DFT results

Task: estimate the r2SCAN, with a core hole result for MgB2C6 (P21/c) (element: C).
Answer: average C 1s core-electron binding energy (CEBE) in the core-hole approach 283.15 eV and site-to-site spread in C 1s binding energy (max − min) 1.69 eV